DFT results

| formula | case | functional | remark | result |
|---|---|---|---|---|
| SiHI2 adsorbed on Si-terminated C54-TiSi2(111) precovered with 3.9 (Cp) per nm² | supercell area of 1.82 nm² | RPBE//rev-vdW-DF2 | the same calculation in rev-vdW-DF2 missed its lab check on clean surfaces; the layer rearranges into a higher form than its reference, and a lower one may exist; an adsorbed state may be short-lived; the layer has a lower arrangement that the search missed | formation energy taking HI(g), SiH4(g) and H2(g) as reference states 0.26 eV |
| the reaction Si2H6* → SiH3SiH2* + H* on Si-terminated PtSi(011) (axes b < a < c) precovered with 6.3 Cl per nm² | 1.58 nm² cell | r²SCAN+rVV10//rev-vdW-DF2 | the same calculation in rev-vdW-DF2 missed its lab check on clean surfaces' barriers; the surface itself rearranges | reverse barrier referenced to the products adsorbed separately 0.46 eV |